DFT results

We ran r2SCAN with hybrid band edges on amorphous Ca0.8Si0.2O1.2 on GaN (remark: a learned potential made the glass; this method missed its lab check) and found that its valence-band offset ΔEv (barrier for holes) is 0.752 eV.

We ran r2SCAN + SOC on BaSrZnP2 (Cmc21) (remark: The undoped crystal's own electrons and holes change the coefficient by 10 μV/K or more up to 10¹⁸ per cm³ at 900 K, and the second set's often at heavier doping and lower temperature too. Those values hang on the gap, and on giving electrons and holes the same relaxation time. r2SCAN usually makes a gap too narrow. HSE06 gives these bands a gap of 1.28 eV) and found that its intrinsic c-axis thermopower at 900 K is -26 μV K⁻¹.

When Ca4SnAs (P4/mmm) is calculated with r2SCAN, the magnetic moment is 0.00 Bohr magnetons per atom.

When Zr2Ir2Sn (P4/mbm) is calculated with r2SCAN, the magnitude of e²qQ/h at the Ir site is 305 MHz and the highest pure quadrupole resonance frequency of iridium is 175 MHz.

We ran r2SCAN+rVV10 on BaAuVTe3 (P21/m) and found that its electric field gradient (EFG) Vzz at gold nuclei is -15.8 ×10²¹ V/m² and its EFG asymmetry (Au) is 0.31.

We ran r2SCAN+rVV10 with HSE06 band edges on 1L-Bi2Se3/1L-GeI2 and found that its barrier height for electrons going from GeI2 to Bi2Se3 is -1.872 eV.

We ran r2SCAN with HSE06 band edges on a native Ca interstitial in spurrite Ca5Si2O8(CO3) (in the growth limit that most favours this defect) (remark: further charges may be stable) and found that its defect formation energy of the +1 charge state for EF at the valence band edge is -0.68 eV.

We ran r2SCAN on the 193Ir Mössbauer parameters of La2IrSi2 (C2/m) and found that its Mössbauer quadrupole splitting of iridium is 6.75 mm/s, its electric field gradient (EFG) Vzz at iridium nuclei is 43.8 ×10²¹ V/m² and its EFG asymmetry (Ir) is 0.06.